{"formula": "bare tungsten(110)", "case": "reaction [C5H14NSi]* + Mo(NtBu)2(NMe2)2 → NMe2* + [C5H14NSi]Mo(NtBu)2(NMe2)* (Mo(NtBu)2(NMe2)2 = bis(tert-butylimido)bis(dimethylamido)molybdenum) at a full inhibitor layer of (dimethylamino)trimethylsilane (bound by SiMe3(NMe2) → SiC5H14N* + ½ H2; 2.0 per nm²), 1.48 nm² supercell", "xc": "r²SCAN+rVV10", "Bader charge of the reacting W atom at the transition state [e]": 0.26, "Bader charge of the reacting Mo atom at the transition state [e]": 2.04}